Simulation summary

- MgIn$_{2}$SiO$_{6}$ (R-3): r²SCAN cell volume per atom 10.2 Å3/atom
- InAl$_{5}$As$_{4}$P$_{2}$ (P3m1), at 6 GPa: HSE06 cell volume per atom 21.4 Å3/atom